Computed values

We ran ωB97X-D3(BJ) on gaseous InCl3(thf)⁻ (doublet, in loosely held pieces, anion of: trichloro(tetrahydrofuran)indium) and found that its Hirshfeld charge on In is 0.27 e, its least positive Hirshfeld charge at a single Cl center is -0.41 e, its maximum Cl partial atomic charge (Hirshfeld) is -0.36 e, its Hirshfeld atomic spin population of indium is 0.68, its least positive Hirshfeld spin population of any chlorine atom is 0.10 and its maximum Hirshfeld atomic spin population for Cl is 0.11. We ran ωB97X-D3(BJ) on gaseous InCpMe (name: (cyclopentadienyl)(methyl)indium) and found that its Hirshfeld charge on In is 0.35 e, its Hirshfeld fragment charge of Cp is -0.22 e, its charge on the methyl ligand from Hirshfeld population analysis is -0.13 e, its Hirshfeld atomic spin population of indium is 0.52, its cyclopentadienyl ligand spin population from Hirshfeld analysis is 0.16 and its Hirshfeld spin population ρs(CH₃) is 0.32.